Computed values

According to DFT-r2SCAN, a silicon interstitial defect in rutile GeO2 (P42/mnm, tetragonal) (in the lowest-lying minimum on its diffusion path) (remark: not checked against measurements) has a lowest of the three principal elastic dipole components, charge +4, Fermi level pinned to the VBM (positive = lattice dilation) of 21.3 eV, a median eigenvalue of Pij for q = +4 and EF = Ev (positive = lattice expansion) of 27.1 eV and a maximum eigenvalue of the elastic dipole tensor Pij for q = +4 and EF = E_VBM (positive = expansive) of 39.2 eV.

According to BEEF-vdW on rev-vdW-DF2 geometries, an ordered monolayer of the silanetriol C12H25F3O3Si (O-H* + R-Si(OH)3 → O-Si(OH)2R* + H2O, R = 12,12,12-trifluorododecyl) on (0001) face of α-quartz (SiO2) carrying 9.7 geminal silanol groups per square nanometre (3.25 molecules/nm², 2 per cell) (remark: not checked against measurements; the silanes aren't cross-linked) has a ΔE_rxn per molecule (vs uncoated surface + gas, negative if favourable) of -1.11 eV.

According to r2SCAN on HSE06 geometries, nitrogen substituting for oxygen paired with a gallium vacancy in beta-Ga2O3 (charge -1, spin 1/2, on the Ga site with 4 O at a mean 1.84 Å and the O site with 3 Ga at a mean 1.87 Å, about C1 symmetry, nucleus: Ga with 5 O at 1.92 to 2.01 Å and 1 N at 2.12 Å, part of the defect, 2.12 Å from the atom with the most spin) (remark: this charge is never the stable one) has a nuclear quadrupole coupling constant (NQCC) of gallium-69 of -20.7 MHz and a Voronoi atomic spin population ρ of -0.004 electrons.

According to ωB97M-V//ωB97X-D3(BJ), the gas-phase dissociation CF3CF2CH3⁻ (much stretched) → C2F5 + CH3⁻ (parent molecule: 1,1,1,2,2-pentafluoropropane) (remark: not checked against measurements; the ion is at best metastable) has a dissociation energy D_0 of 3.31 eV.

According to HSE06 (partly with r2SCAN force constants) + T-matrix and Boltzmann transport, interstitial F in diamond-cubic Ge (Fd-3m) (charge -1, no free-carrier scattering, 1e20 defects/cm³) (remark: the same calculation in r2SCAN missed its lab check on dopants that give free carriers) has an average phonon-defect scattering rate at 0.5 THz of 0.0058 ns⁻¹, an average phonon-defect scattering rate at 1 THz of 0.12 ns⁻¹, an average phonon-defect scattering rate at 1.5 THz of 1.3 ns⁻¹, an average phonon-defect scattering rate at 2 THz of 51 ns⁻¹, an average phonon-defect scattering rate at 3 THz of 27 ns⁻¹ and an average phonon-defect scattering rate at 4 THz of 8.7 ns⁻¹.

According to DFT-r2SCAN, a Si dangling bond (backed by two N and one O) with added F near the interface of Si4O5N2 on Si(001) (4.1 Å from interface 1 on the amorphous Si4O5N2 side) (remark: one site in one model; the site was built around H, so may be tight; a lower structure may be missing; not checked against measurements) has a detachment energy of fluorine as a free atom, with the charge state staying at 0 of 5.60 eV, an energy required to remove F as a free atom with EF at the top of the Si valence band of 5.60 eV, a BE relative to gas-phase atomic F (EF = (EC + EV)/2 of Si, positive = favorable binding) of 5.60 eV and a binding energy Eb with respect to a free F atom (EF at the Si CBM, Eb > 0 if bound) of 5.60 eV.

At the optB88-vdW//rev-vdW-DF2 level, scission of SiF3CH3* into SiF2CH3* and F* on Si-terminated MnP-type RhSi(011) (cell axes ordered b < a < c) (remark: not checked against measurements) shows an energy of reaction with all species adsorbed separately of -0.65 eV.

According to scalar-relativistic MP2, an isolated pair of neutral Pd and Bi atoms (lowest electronic state found, head-on collision, by centre-of-mass energy) (remark: not checked against measurements) has a minimum interatomic separation R_min in a collision at 300 eV of 1.019 angstrom.

At the rev-vdW-DF2 level, Hf_W with adjacent adsorbed H in monolayer 2H-WS2 without substrate shows a preferred charge state when the Fermi level lies at the middle of the band gap of -1 e.

According to TASK on r2SCAN geometries, 0.781 at.% Te-substituted Si (Fd-3m, impurity density 3.9×10²⁰ cm⁻³) (periodic dopants in the neutral charge state, lattice vectors of the r2SCAN-relaxed undoped host, spin-orbit effects omitted) (remark: the same calculation in HSE06 missed its lab check) has a calculated dopant-induced band-gap change ΔEg between host-derived band edges of -0.098 eV.

According to DFT-r2SCAN, an O atom (bonded to 4 In; 2.69 Å from the defect) at an O vacancy (charge +2; the missing O was bonded to 4 In; nearest metals In at 2.3 Å, In at 2.3 Å, In at 2.5 Å, In at 2.6 Å and Ga at 3.7 Å) in amorphous In-Ga-Zn-O (In:Ga:Zn = 4:1:1) (remark: such values missed their lab check; a learned potential made the glass) has a ¹⁷O NMR quadrupolar coupling parameter C_Q of 3.99 MHz and a ηQ of 0.51.

According to r2SCAN + spin-orbit coupling + Boltzmann transport with a constant mean free path, Hg3Tl (Pm-3m) (r2SCAN structure) (remark: the same calculation in r2SCAN missed its lab check) has an ordinary RH (295 K, B → 0) of -6.12 ×10⁻¹⁰ m³/C.

According to optB88-vdW//r2SCAN+rVV10, the reaction MoO2Cl2 → MoO2Cl* + Cl* at a full inhibitor layer of bis(dimethylamino)dimethylsilane (bound by SiMe2(NMe2)2 → SiC6H17N2* + ½ H2; 1.9 per nm²) on bare Ru(0001) (1.57 nm² cell) (remark: not checked against measurements; the inhibitors move aside, over an unknown barrier) has a reaction energy from the separated reactants to the adsorbed products of -2.45 eV.

According to DFT-r2SCAN, titanium substituting for aluminum in w-AlN (global-minimum configuration found for each charge state) (remark: not checked against measurements) has a (0/−1) CTL above the VBM of 4.38 eV, a pressure coefficient of the energy separation from the VBM up to the (0/-1) level of 14 meV/GPa and a pressure coefficient of EC − ε(0/-1) of 28 meV/GPa.

At the r2SCAN+rVV10 level, wurtzite ZnO with Na on 16.7% of the cation sites and Al on 16.7% of the cation sites (stress-free, one quasi-random Zn32Na8Al8O48 cell, single domain) (remark: not checked against measurements) shows a C11 of 175 GPa, a C12 of 103 GPa, a C13 of 91 GPa, a C33 of 164 GPa and a C44 of 36 GPa.

At the DFT-r2SCAN level, an O atom (bonded to 4 In; 2.69 Å from the defect) at interstitial H (charge -1; as H on metal; nearest metals In at 1.8 Å, In at 2.7 Å, In at 2.7 Å, In at 3.1 Å and In at 3.1 Å) in amorphous In-Ga-Zn-O (In:Ga:Zn = 10:1:1) (remark: such values missed their lab check; a learned potential made the glass; usually not the lowest form at this charge) shows a ¹⁷O NMR quadrupolar coupling parameter C_Q of 2.02 MHz and a ηQ of 0.86.

According to DFT-HSE06, silicon substituting for aluminum paired with an oxygen vacancy in corundum (Al2O3) (charge 0, spin 1/2, about C1 symmetry, nucleus: O with 1 Si at 1.78 Å and 3 Al at 1.86 to 2.03 Å, 1.78 Å from the atom with the most spin) (remark: this charge is never the stable one) has a spin-up minus spin-down p occupation in the atom's PAW sphere of 0.018 electrons.

At the DFT-PBEsol level, Ca/V co-substituted wurtzite AlN with cation-site fractions of 33.3% Ca and 16.7% V (zero pressure, one Al24Ca16V8N48 SQS, single-domain state) (remark: the same calculation in r2SCAN+rVV10 missed its lab check) shows a piezoelectric charge constant d33 of 11.9 pm/V, a piezoelectric charge constant d31 of -7.4 pm/V, a piezoelectric charge constant d15 of -11.7 pm/V and a d33,f (clamped film, along c) of 4.78 pm/V.

According to ωB97M-V//ωB97X-D3(BJ), the gas-phase dissociation AlH(SMe) → Al(SMe) + H (remark: not checked against measurements) has a dissociation energy at 0 K of 1.65 eV.

According to binary-encounter-Bethe (BEB) theory on Hartree-Fock orbitals with an ωB97M-V threshold, gaseous SiCl2(NEtMe) (name: dichloro(ethylmethylamido)silicon) (remark: not checked against measurements) has a maximum total electron-impact ionization cross section of 18.8 Å² and an electron energy at the ionization cross section maximum of 73 eV.

At the transition-state theory on optB88-vdW//r2SCAN+rVV10 level, the reaction MoF6 → MoF6* (between the inhibitors) at a full inhibitor layer of butanethiol (bound by BuSH → C4H9S* + ½ H2; 5.6 per nm²), less one molecule per cell, on clean (100) surface of TiN (1.78 nm² supercell, gas pressure 10 Pa) (remark: not checked against measurements; from a constrained structure, not a true saddle; the adsorbed precursor is ionized, so this holds only at about one per cell; the inhibitors move aside, over an unknown barrier; the reference layer relaxed to a lower form; the top may be a constrained point on the way into the layer; with estimated vibrations) shows an activation energy for reaction out of the adsorbed state from the Arrhenius equation at 400 °C of 0.22 eV and a common logarithm of the forward reaction rate coefficient (per second, from the adsorbed state) at 400 °C of 10.5.

At the RPA+rSE@PBEsol//r2SCAN+rVV10 level, SiH4 on Cl-terminated Si0.5Ge0.5(100)-(2×1), with one Cl per dimer atom (molecular adsorption, coverage 0.82 nm⁻²) (remark: not checked against measurements; one random arrangement of the alloy) shows an adsorption energy (negative if bound) of -0.14 eV.

At the PBEsol on r2SCAN geometries level, Pt_i migration in tetragonal WSi2 (I4/mmm, tetragonal) (remark: not checked against measurements; may not be converged with the cell's size) shows a transition-state solution energy of Pt, highest saddle, vs. elemental bulk Pt of 7.81 eV.

At the ωB97X-D3(BJ) level, an intermediate of the gas-phase ligand exchange TiF4 + AlCl3 → TiClF3 + AlCl2F (singlet, with both the old and the new bonds) shows an entropy with respect to the infinitely separated reactants (298 K, 1 bar) of -160.9 J/(mol K), a r(Ti–Cl) for the extra bond linking the two reactants of 2.66 angstrom, a Ti-Cl Mayer bond order (extra bond between the reactants) of 0.42 and a total Hirshfeld charge of the reactant 1 fragment of -0.13 e.

According to harmonic transition-state theory on optB88-vdW//rev-vdW-DF2, CHOH* → COH* + H* on the Si-terminated NbSi2(10-12) surface (remark: the same calculation in rev-vdW-DF2 missed its lab check on barriers; the surface itself rearranges) has a log10 of the forward rate constant in s⁻¹ at 200 °C of 6.2, a log10 of the forward rate constant in s⁻¹ at 300 °C of 7.5 and a log10 of the forward rate constant in s⁻¹ at 400 °C of 8.5.

According to r2SCAN ΔSCF on r2SCAN+rVV10 geometries, a surface Hf atom (bonded to 3 O and 4 F, and to O of the adsorbate; 2.1 Å below the adsorbate-free surface's top heavy atom) beside intact adsorbed HCOOH on fluorinated monoclinic HfO2(-111), with 18.3 F per nm² (coverage 0.76 per nm²) (remark: its lab check passed, but had no case like this; the surface is metastable, as it has a lower form; its calibration, in a metal, may not carry over; a bond of the surface opens; less sure for a transition metal in a compound) has a Hf 4f7/2 binding energy (referenced to the vacuum level of the adsorbate-free surface, calibrated to one measured line) of 24.88 eV.

According to transition-state theory on optB88-vdW//r2SCAN+rVV10, tetrakis(dimethylamido)hafnium adsorbed on a full inhibitor layer of bis(dimethylamino)dimethylsilane (bound by SiMe2(NMe2)2 → SiC6H17N2* + ½ H2; 0.7 per nm²) on clean (0001) facet of Co (1.47 nm² periodic slab model) (remark: not checked against measurements; the inhibitors move aside, over an unknown barrier; with estimated vibrations) has a kB T² d ln k_des/dT for molecular desorption at 250 °C of 1.80 eV, a log10 k_des (k_des in s⁻¹) for desorption of the intact molecule at 150 °C of 0.8, a log10 k_des (k_des in s⁻¹) for desorption of the intact molecule at 250 °C of 4.9 and a log10 k_des (k_des in s⁻¹) for desorption of the intact molecule at 350 °C of 7.7.

At the r2SCAN+rVV10 level, antipolar orthorhombic (Pbca) HfO2 with Zr on 75% of the cation sites (stress-free, one quasi-random Zr24Hf8O64 cell) (remark: not checked against measurements) shows an energy relative to the polar o-phase (Pca2_1) of -15.3 meV per formula unit.

At the harmonic transition-state theory on optB88-vdW//rev-vdW-DF2 level, Cl loss from adsorbed Mo(NH)Cl to give Mo(NH)* and Cl* on β-Mo2N(001) with Mo/N termination (remark: the same calculation in rev-vdW-DF2 missed its lab check on barriers; the program warned about an electronic state) shows a log10 of the reverse reaction rate per site in s⁻¹ at unit coverages and 300 °C of 10.7.

According to LAK, hexagonal LuAgSi (P-62m, hexagonal) (r2SCAN lattice parameters and atomic positions) has a ρ₀λ product along a (constant mean free path approximation) of 118 ×10⁻¹⁶ Ω m², a (ρ₀λ)_c, constant mean free path of 53.8 ×10⁻¹⁶ Ω m² and a ratio λ/⟨σ⟩ of mean free path to direction-averaged conductivity (constant λ) of 84.3 ×10⁻¹⁶ Ω m².

At the ωB97M-V/SMD//B3LYP-D4 level, the first transition state in the aqueous cleavage of the Si-C bond of Si(OH)F2-CH3 (a cluster model of a low-k organosilicate) by HF2⁻ (3 further explicit waters, etchant at 1 mol/L, associative path; at this point: Si-F forms) shows a bond order (Wiberg) of the Si–C linkage to the departing fragment of 0.80, a charge of the central Si in Knizia's intrinsic atomic orbital scheme of 1.91 e, an IAO charge on the leaving C of -0.94 e and a WBI(Si–F, forming) of 0.21.

According to rev-vdW-DF2, IrF4/IrSi(011), Si-terminated, axes b < a < c (remark: this method missed its lab check; some starts fell apart, so it may be short-lived) has an adsorption energy E_ads (negative = bound) of -4.53 eV and a formation energy referenced to solid Ir and gas-phase HF and H2 of 0.26 eV.